| Formula | Space group | System | Method | Remark | Result |
|---|---|---|---|---|---|
| the aqueous cleavage of the Si-O bond of Si(OSiH3)(OH)2-OSiH3 (a cluster model of SiO2) by water | - | no further explicit waters, etchant at 1 mol/L, associative path | ωB97M-V/C-PCM//B3LYP-D4 | this method missed its lab check | ΔG of the reactant complex vs. separated reactants (25 °C) 8.3 kJ/mol; free energy of the Si–O bond-forming transition state TS1 relative to the isolated reactants at 25 °C 104.6 kJ/mol; Gibbs energy of the addition intermediate at 25 °C measured from the isolated reactants 97.7 kJ/mol; G_rel of transition state 2 (H transfer and Si–O bond rupture, 25 °C, zero at the isolated reactants) 141.6 kJ/mol; product-complex free energy at 25 °C, referenced to the free reactants 32.6 kJ/mol |
| fluorinated m-HfO2(-111) slab with 18.3 F atoms per nm² of surface | - | C atom (bonded to O and Co; C-O 1.14 Å, C-Co 1.80 Å; one of 5 alike) of intact adsorbed dicobalt hexacarbonyl tert-butylacetylene, coverage 0.76 per nm² | HSE06 ΔSCF on r2SCAN+rVV10 geometries | not checked against measurements; the surface is metastable, as it has a lower form; a bond of the surface opens; less sure, as electrons probably drifted into a level that the hole pulls down | core-level C 1s binding-energy shift (relative to C bonded to O and Co in gaseous CCTBA, a mean over 5 such atoms) -0.05 eV |
| clean rutile-type GeO2(110) | - | etch step CF3I(g) → CF3 (on 1 O) + I (on 1 Ge) (CF3I breaking its C-I bond), 1.07 nm² cell | HSE06-D3(BJ)//r2SCAN+rVV10 | sensitive to the slab's thickness | theoretical band gap of the thin slab before the reaction step, including surface states 3.49 eV; vacuum-referenced highest occupied eigenvalue of the slab prior to the step -9.18 eV; vacuum-referenced lowest unoccupied eigenvalue of the slab prior to the step -5.68 eV; theoretical E_gap (thin slab, incl. surface states, TS) 2.14 eV; theoretical bandgap of the thin slab with surface states in the adsorbed-product configuration 1.90 eV |
| polar orthorhombic (Pca21) Hf0.5Zr0.5O2 with Al on 6.25% of the cation sites and Ta on 6.25% of the cation sites | - | clamped to the polar phase's (001) plane at 0% biaxial strain, in its own lowest orientation, one quasi-random Hf14Zr14Al2Ta2O64 cell | r2SCAN+rVV10 | - | effective CN of Ta 6.5; mean Ta bond length 2.037 angstrom; effective CN of O 3.3; mean O bond length 2.111 angstrom |
| hydroxyl-terminated MgO(111) slab with 13.1 bridging OH per nm², modified by substituting Cl for 9.8 OH per nm² | - | reaction OH(surface) + HCl(g) → Cl(surface) + H2O(g), 0.92 nm² cell | HSE06//r2SCAN+rVV10 | not checked against measurements; a rebuilt layer, which a real surface needn't reach | integral reaction energy at this coverage, averaged from zero coverage 0.25 eV; mean differential reaction energy over the coverage step from 6.6 per nm² to this coverage 0.40 eV |
| ferroelectric Pca2_1 Hf0.5Zr0.5O2(001) film sandwiched between Ti-terminated TiN(111) electrodes under short-circuit conditions | - | 8 cation planes thick, ordered alloy, rock-salt TiN strained to fit the film, abrupt single-domain model, polarization counted from cubic fluorite, with Nb in place of all the outermost cations and 1/2 O added for each outermost cation at its top interface, polarized toward the top interface | r2SCAN+rVV10 | not checked against measurements | electric field across the film thickness (negative when opposing the polarisation) 2.0 MV/cm |
| α-cristobalite SiO2(101) terminated by 4.9 non-geminal single silanol groups per nm² | - | reaction O-H* + Ni(dmap)2 → O-Ni(dmap)* + Hdmap (first ligand exchange; dmap = 1-dimethylamino-2-propoxo), 1.63 nm² cell | HSE06-D3(BJ)//r2SCAN+rVV10 | not checked against measurements | adsorption energy before reaction (negative if bound) -1.85 eV; reaction energy from separated reactants to separated products -0.50 eV; reaction energy ΔE, separated reactants → separated products, at the most favorable site found -0.71 eV; pre-desorption reaction energy, from separated reactants to adsorbed products -1.91 eV; energy cost of desorbing the gaseous product from the surface 1.42 eV |
| the reaction Mo(C6H6)(CO)3* → Mo(cyclo[CCHCHCHCHCH])(CO)3* + H* on Mo(110) precovered with 9.1 NH per nm² | - | 1.75 nm² cell | harmonic transition-state theory on RPBE//rev-vdW-DF2 | the barrier may be too high, as the path starts above the reactants' lowest state; counts from the reactant's rearranged layer; the top may be too high, as its layer is in a higher form than the reactant's; may be too fast, as any rise to the separated fragments isn't counted | log10 of the probability of reaction per impinging gas molecule at 300 °C, provided the layer does not block it -14.6 |
| bare Ru(0001) surface | - | band of the symmetric Ru-C stretch of CH3 bonded to two Ru (one mode per cell) at the reacting site after the step AlMe3 → AlMe2* + Me*, 1.0 nm² cell | r2SCAN+rVV10 | not checked against measurements; the product may have lower forms | IR intensity per cell with the field normal to the surface 0.2 km/mol |
| beta-silicon nitride | - | interstitial Au atom, charge +1 | r2SCAN meta-GGA | - | smallest eigenvalue of the on-site force-constant matrix of Au 2.2 eV/Å²; intermediate principal on-site spring constant k_mid of gold 9.7 eV/Å²; on-site force constant of Au along the stiffest direction 9.7 eV/Å² |
| hexagonal gallium nitride | - | Mn–Zn complex (Mn(Ga)–Zn(Ga)), charge -1, spin 2, about Cs symmetry, nucleus: Mn with 4 N at 1.89 to 2.01 Å, part of the defect and with the most spin | HSE06 hybrid DFT | - | atomic spin population (Voronoi partitioning) 3.837 electrons; local s-channel spin population (PAW-sphere projection) 0.024 electrons; local p-channel spin population (PAW-sphere projection) 0.053 electrons; d-projected spin magnetization within the atom's PAW sphere 3.667 electrons |
| CoCp2 adsorbed on Si0.5Ge0.5(100), with OH on each dimer's Si and H on its Ge, on alternate sides of the row | - | coverage 0.82 per nm², intact | RPBE-D3//r2SCAN+rVV10 | not checked against measurements; one random arrangement of the alloy | adsorption energy, negative when adsorption is favourable -0.71 eV |
| H interstitial near the o-Hf0.5Zr0.5O2(100)/a-SiO2 interface | - | 6.4 Å into the amorphous SiO2 from interface 1, bonded to 1 O at charge +1, bonded to 1 Si at charge -1 | HSE06 hybrid DFT | one site in one model; shallow levels aren't counted; its depth differs with its charge | stable charge state (EF at VBM of orthorhombic Hf0.5Zr0.5O2) 1 e; equilibrium defect charge state for EF at the orthorhombic Hf0.5Zr0.5O2 CBM -1 e |
| amorphous As2Se3 | - | one triplet O2 molecule, at one cell's lowest site, centred 2.8 Å from the nearest atom of the undisturbed glass, closest contact O to As 3.00 Å, at rest | r2SCAN+rVV10 | a learned potential made the glass; the search can miss sites where the gas takes an electron or reacts | rigid-host harmonic ω_max of the guest 1550 1/cm; 2nd highest guest harmonic frequency in the frozen-host approximation 130 1/cm; 3rd highest guest harmonic frequency in the frozen-host approximation 110 1/cm; 4th highest harmonic vibrational wavenumber of the guest in the rigid glass 80 1/cm; 5th highest harmonic vibrational wavenumber of the guest in the rigid glass 40 1/cm |
| amorphous In-Ga oxide (In:Ga = 1:5) | - | H on metal at an O vacancy holding one H (charge -1; with two electrons trapped on metals) | r2SCAN meta-GGA | such values missed their lab check, which had only other elements; a learned potential made the glass; some sites may ionize in a larger cell; some sites aren't minima in HSE06; some sites include a lasting rearrangement of the glass; most sites are probably less stable than at charge +1 | ²H NQCC magnitude abs(C_Q), averaged over the 8 sites where it is bonded to 1 In and 1 Ga 0.071 MHz |
| the reaction cyclo[CH2CH2CH2CH2CHCH]* → cyclo[CH2CH2CH2CHCHCH]* + H* on Al/Ru-terminated RuAl(110) | - | - | r2SCAN+rVV10//rev-vdW-DF2 | not checked against measurements; the slab's lower magnetic state isn't used | ΔE_rxn (species adsorbed separately) -0.63 eV |
| amorphous In-Ga-Zn oxide (In:Ga:Zn = 1:2:1) | - | Zn atom (bonded to 5 O; 3.62 Å from the defect) at an O vacancy (charge 0; the missing O was bonded to 1 In and 2 Ga; nearest metals Ga at 1.6 Å, Ga at 1.6 Å, In at 2.9 Å, Ga at 3.1 Å and Zn at 3.1 Å) | r2SCAN meta-GGA | such values missed their lab check; a learned potential made the glass | QCC C_Q for Zn-67 -22.3 MHz; EFG asymmetry parameter η 0.32 |
| F/Si(100)-(2×1) with F-Si-Si-F dimers | - | etch step (*Si)2SnF2 → the surface without it + SnF2(g) (SnF2 leaving; once the site has reacted with 1 F2; Sn in place of the reacting Si atom), 1.18 nm² cell | r2SCAN+rVV10 | - | zero-point correction to the reaction energy to the separated products -0.08 eV |
| Rh(CH2CHCH2)(ad) + O(ad) → Rh(ad) + CH2CH(CH2)O(ad) on Rh(100) | - | - | optB88-vdW//rev-vdW-DF2 | the same calculation in rev-vdW-DF2 missed its lab check; the saddle is only one stage's, and another may be higher; DFT didn't follow the whole path | barrier height from the separately adsorbed reactants 1.56 eV |
| tetragonal strontium titanate | - | Re incorporated on the Ti sublattice, charge +1, spin 1, about C1 symmetry, nucleus: O with 1 Re at 1.91 Å, 1 Ti at 2.07 Å and 2 Sr at 2.71 to 2.72 Å, 1.91 Å from the atom with the most spin, mean of 2 alike | r2SCAN on HSE06 geometries | some of the distortion may be the host's own; the sign means little, as η is near 1 | nuclear quadrupole coupling constant of ¹⁷O 2.11 MHz |
| corundum (alumina) | - | C–Zn complex (C(O)–Zn(Al)), charge +1, atom: C with 2 O at 1.56 to 1.57 Å, 1 Zn at 2.01 Å and 2 Al at 2.02 to 2.16 Å, part of the defect | r2SCAN ΔSCF | such values missed their lab check | initial-state contribution to the C 1s core-level shift relative to substitutional C on the Al site in charge state +1 -5.10 eV |
| amorphous multicomponent oxide with In, Ga and Zn cations in a mole ratio of 1:3:2 | - | O atom (neighbours Ga at 1.84 Å (which has 4 O), Ga at 1.86 Å (4 O), In at 2.24 Å (5 O); 2.74 Å from the defect) at an O vacancy holding one H (charge +1; as H on metal; the missing O was bonded to 2 In and 1 Ga; nearest metals In at 1.9 Å, In at 2.1 Å, Ga at 2.8 Å, Zn at 3.3 Å and Ga at 3.4 Å) | HSE06 on r2SCAN geometries | such values missed their lab check; a learned potential made the glass | C_Q(¹⁷O) 6.35 MHz; EFG asymmetry parameter η 0.38 |
| WCl5(g) + (9/2) SiH2I2(g) = WSi2(s) + (5/2) SiCl2(g) + 9 HI(g) | - | - | CCSD(T) with measured sublimation enthalpies and rev-vdW-DF2's formation energy of the solid | - | ΔrH(298 K) 4.07 eV |
| diffusion of the interstitial F along the Σ5 (310)[001] symmetric tilt grain boundary in fluorite CoSi2 | - | - | r2SCAN meta-GGA | not checked against measurements; some host atoms leave their sites in the lowest form | ΔE_seg (reference: same defect in bulk CoSi2, negative = segregation favored) -1.48 eV |
| tetragonal (P42/nmc) HfO2 with Lu on 6.25% of the cation sites and compensating vacancies on 1.56% of the O sites | - | clamped to the polar phase's (111) plane at 0% biaxial strain, in its own lowest orientation, one quasi-random Hf30Lu2O63 cell | r2SCAN+rVV10 | - | V per cation 33.11 Å^3; average in-plane normal stress, (σ1 + σ2)/2, tension positive -0.6 GPa |
| O vacancy with added F near the HfO2/Si(001) interface | - | 1.1 Å into the amorphous HfO2 from interface 1, the upper (001) face of Si against HfO2 | HSE06 hybrid DFT | one site in one model; one charge is only metastable; includes a wider rearrangement of the stack; this method missed its lab check | E(+1/0) − EV, with EV of Si 1.83 eV |
| 3C-silicon carbide | F-43m, no. 216 | Sc incorporated on the Si sublattice, 3C polytype, charge 0, spin 1/2, about C3v symmetry, nucleus: Si with 4 C at 1.84 to 1.90 Å, 3.86 Å from the atom with the most spin, mean of 6 alike | r2SCAN on HSE06 geometries | the isotropic part lacks core polarization | ²⁹Si isotropic hyperfine coupling constant 0.93 MHz; anisotropic ²⁹Si hyperfine constant b (A∥ = a + 2b) -0.25 MHz |
| gaseous SnH(NH2)3 | - | name: triamidohydridotin | binary-encounter-Bethe (BEB) theory on G0W0 levels//ωB97X-D3(BJ) | not checked against measurements | total ionisation cross section σ_ion for 70 eV electrons 12.9 Å²; total ionisation cross section σ_ion for 100 eV electrons 12.5 Å²; total ionisation cross section σ_ion for 200 eV electrons 9.79 Å²; total ionisation cross section σ_ion for 500 eV electrons 5.69 Å²; total ionisation cross section σ_ion for 1000 eV electrons 3.43 Å² |
| the aqueous cleavage of the Si-N bond of SiF3-N(SiH3)2 (a cluster model of silicon nitride) by F⁻ | - | 2 further explicit waters, etchant at 1 mol/L, associative path | ωB97M-V/SMD//B3LYP-D4 | this method missed its lab check | ΔE_elec of the first intermediate (adduct) vs. separated reactants -114.3 kJ/mol; second-transition-state electronic energy ΔE measured from the isolated reactants (Si–O bond making) -91.9 kJ/mol; INT2 (adduct) electronic energy relative to infinitely separated reactants -105.6 kJ/mol; third transition-state electronic energy for 2 hydrogen transfers, referenced to infinitely separated reactants -53.8 kJ/mol; electronic energy of adduct INT3 minus the sum of the electronic energies of the isolated reactants -122.8 kJ/mol; electronic energy ΔE of transition state 4 (Si–N bond rupture) referenced to the free reactants -120.5 kJ/mol |
| wurtzite ZnO | P63mc | Rh on Zn's site, charge 0, spin 3/2, about C3v symmetry, nucleus: O with 3 Zn at 1.96 Å and 1 Rh at 2.12 Å, 2.12 Å from the atom with the most spin, mean of 3 alike | HSE06 hybrid DFT | - | isotropic hyperfine interaction with the oxygen-17 nucleus -20.3 MHz; axial component of the ¹⁷O hyperfine tensor, (A∥ − A_iso)/2 -4.59 MHz; nuclear quadrupole coupling constant of ¹⁷O -0.36 MHz; EFG asymmetry parameter η 0.73; atomic spin population (Voronoi partitioning) 0.144 electrons; local s-channel spin population (PAW-sphere projection) 0.008 electrons |
| gaseous RuBrF4 | - | - | ωB97X-D3(BJ) | - | μ 1.57 D |
| amorphous In-Ga oxide (In:Ga = 1:1) | - | H atom (neighbours Ga at 1.71 Å (which has 4 O), Ga at 2.00 Å (4 O); nearest O at 2.36 and 2.58 Å) at interstitial H (charge -1; as H on metal; nearest metals Ga at 1.7 Å, Ga at 2.0 Å, In at 3.1 Å, In at 3.1 Å and In at 3.3 Å) | r2SCAN meta-GGA | such values missed their lab check, which had only other elements; a learned potential made the glass; usually not the lowest form at this charge | ²H NMR quadrupolar coupling parameter C_Q 0.039 MHz; EFG asymmetry parameter η 0.58 |